First-principles data

BaZrAs (space group P4/nmm, tetragonal)
functional: r2SCAN+rVV10
heat of formation: -1.02 eV per atom

La6MoO12 (space group R-3, rhombohedral)
functional: DFT (r2SCAN)
B0: 130 GPa

YMgGa6 (space group P4/mmm)
functional: DFT (r2SCAN)
⟨V_Bader⟩(Y): 15.3 Å3
⟨V_Bader⟩(Mg): 6.0 Å3
⟨V_Bader⟩(Ga): 21.0 Å3

SrCa4Rh (space group Immm, orthorhombic)
functional: DFT (r2SCAN)
unscreened plasma frequency: 3.11 eV
rms band velocity at the Fermi level: 4.31 ×10⁵ m/s
ρ0 × λ: 22.8 ×10⁻¹⁶ Ω m²
lowest plasma frequency ωp: 2.70 eV
ωp,max: 3.72 eV
product of resistivity and electron mean free path along the most favourable axis: 16.8 ×10⁻¹⁶ Ω m²

V7W2Mo2 (space group C2/m, monoclinic)
functional: DFT (r2SCAN)
Vzz(W): -2.87 ×10²¹ V/m²
ηQ(W): 0.79
Vzz(Mo): -2.51 ×10²¹ V/m²
ηQ(Mo): 0.17
magnitude of CQ(Mo): 1.34 MHz
highest-frequency Mo NQR line: 0.399 MHz

Zr3AlGe5 (space group Amm2, orthorhombic)
functional: DFT (r2SCAN)
Zr 4d electron count per atom (filled states): 3.3
Zr 4d-band center vs. EF (occupied states): -2.44 eV
Al 3p electron count per atom (filled states): 2.0
Al 3p-band center vs. EF (occupied states): -3.75 eV
Ge 4s electron count per atom (filled states): 1.3
Ge 4s-band center vs. EF (occupied states): -8.80 eV

CeRuSnH2 (space group P63/mmc, hexagonal)
functional: DFT (r2SCAN)
total magnetic moment per atom: 0.00 μB/atom

AgNiTe (space group P4/nmm, tetragonal)
functional: DFT (r2SCAN)
orbital-resolved DOS at EF for Ag 4d (eV⁻¹ per Ag atom): 0.077
orbital-resolved DOS at EF for Ni 3d (eV⁻¹ per Ni atom): 0.83
orbital-resolved DOS at EF for Te 5s (eV⁻¹ per Te atom): 0.024
orbital-resolved DOS at EF for Te 5p (eV⁻¹ per Te atom): 0.51

IO3 (space group P-1)
functional: r2SCAN+rVV10 shifted to the HSE06 gap
refractive index extrapolated to infinite wavelength: 2.18
ion-clamped dielectric constant: 4.77
n at 589 nm: 2.28
long-wavelength Δn: 0.322
birefringence Δn at 589 nm: 0.390
reciprocal dispersive power: 15

La4YBi5 (space group I4/m, tetragonal)
functional: r2SCAN+rVV10
ρλ along the worst axis: 160 ×10⁻¹⁶ Ω m²

Ba2MgIn4Al3 (space group P-4m2, tetragonal)
functional: DFT (r2SCAN)
shear elastic modulus: 30.8 GPa
elastic modulus (E): 75.3 GPa
Poisson ratio: 0.22
density: 5.13 g/cm³
incompressibility K: 45.2 GPa
universal elastic anisotropy index: 0.14

La2Ni2SbAs (space group P-6m2, hexagonal)
functional: DFT (r2SCAN)
colour parameter L*: 72
redness (a*): 1
CIE b*: 9
CIELAB chroma C*: 9

EuPt2Si2 (space group I4/mmm, tetragonal)
functional: DFT (r2SCAN)
orbital-resolved DOS at EF for Eu 5d (eV⁻¹ per Eu atom): 0.54
orbital-resolved DOS at EF for Eu 4f (eV⁻¹ per Eu atom): 1.01
orbital-resolved DOS at EF for Pt 5d (eV⁻¹ per Pt atom): 0.44
orbital-resolved DOS at EF for Si 3p (eV⁻¹ per Si atom): 0.33

Ba2RhPdZn6 (space group Fm-3m, cubic)
functional: DFT (r2SCAN)
ε′(633 nm): 7.9
absorptive part ε2 of the complex permittivity for 633 nm light: 9.2

Sc4RuRh2 (space group R-3m)
functional: DFT (r2SCAN)
volume-normalised absorption cross-section of a small spherical particle in water over 400–700 nm: 17 μm²/μm³
volume-normalised absorption cross-section of a small spherical particle in water over 700–1350 nm: 5.8 μm²/μm³

Pd6SnAs (space group P4/mmm, tetragonal)
functional: DFT (r2SCAN)
ρλ along the worst axis: 22.8 ×10⁻¹⁶ Ω m²